crystal & space group & method & result \\
\hline
EuFeO$_{7}$P$_{2}$ & P$\bar{1}$, triclinic & r2SCAN+U & field gradient Vzz (Eu) 10.0 ×10²¹ V/m²; field gradient's asymmetry (Eu) 0.83; quadrupole coupling size (Eu) 219 MHz; highest NQR line (Eu) 59.6 MHz; field gradient Vzz (Fe) 14.2 ×10²¹ V/m²; field gradient's asymmetry (Fe) 0.29 \\
Hf$_{3}$NbZn$_{4}$ & P4/mmm, tetragonal & DFT-r2SCAN & calculated band gap with spin-orbit coupling 0.00 eV \\
Zn$_{3}$Zr$_{2}$ & Fdd2, orthorhombic & DFT-r2SCAN & volume 17.7 Å³/atom \\
KNa2Hg4 & I4/mmm & DFT-r2SCAN & daylight through a 10 nm film 74 %; width of hyperbolic range 0.00 eV; mean interband ε2 from 800 to 2500 nm 13 \\
AsGeNaO$_{5}$ & C2/c, monoclinic & DFT-r2SCAN & energy above hull 58 meV/atom; cohesive energy 4.41 eV/atom; density 4.80 g/cm³ \\
BiEu$_{3}$O$_{7}$ & P$\bar{1}$, triclinic & DFT-r2SCAN & nearest neighbours (Bi–O) 2.06 Å; nearest neighbours (Eu–O) 2.22 Å \\
LaB12H12 & P31c & DFT-r2SCAN & mean Bader basin volume (La) 23.4 Å³; mean Bader basin volume (B) 6.6 Å³; mean Bader basin volume (H) 10.5 Å³ \\
Ag$_{2}$BaCl$_{6}$Rb$_{2}$ & C2/m, monoclinic & r2SCAN+rVV10 & hole mass (along b) 1.8 m_e; hole mass (at 20° from a) 3.0 m_e; hole mass (at 20° from the normal to the ab plane) 12 m_e \\
BiPt$_{2}$Se$_{3}$ & P$\bar{3}$m1, trigonal & r2SCAN+rVV10 & mean Bader basin volume (Bi) 24.8 Å³; mean Bader basin volume (Pt) 19.8 Å³; mean Bader basin volume (Se) 22.6 Å³ \\
Ba4RhAu & C2/c & r2SCAN+rVV10 & resistivity times mean free path along worst axis 70.6 ×10⁻¹⁶ Ω m²; spin polarisation of current 5 % \\
BaMgZn$_{2}$ & Pnma, orthorhombic & DFT-r2SCAN & permittivity at 633 nm (ε1) -8.5; permittivity at 633 nm (ε2) 15 \\
In$_{3}$MgPt$_{12}$ & P4/mmm, tetragonal & DFT-r2SCAN & resistivity times mean free path along worst axis 14.6 ×10⁻¹⁶ Ω m² \\